RPBE//r2SCAN+rVV10 run on OH-covered amorphous SiO2 (4.1 nm⁻²), etch step (*O)3Si(OH) + HF(g) + H2O(g) → (*O)2SiF(OH) + *OH + H2O(g) (HF breaking the Si-O back bond, with H2O as the proton's relay), Si site with initial Si–O bond lengths of 1.60, 1.63, 1.64 and 1.64 Å, cell area 1.45 nm² (remark: r2SCAN+rVV10 missed its lab check on barriers; a higher saddle may lie on the way; one patch of a glass that a learned potential made; one site of one small amorphous model; the surface is metastable, as it has a lower form) finished: activation barrier relative to the adsorbed state = 1.45 eV, energy of the transition state relative to the isolated reactants = 0.67 eV, activation energy of the reverse reaction, measured from the adsorbed products = 0.70 eV